At the r2SCAN+U level, CaFe15InSi15O48 [P1] shows a density ρ of 4.10 g/cc and an E_hull (compound itself excluded from the hull) of 23 meV/atom.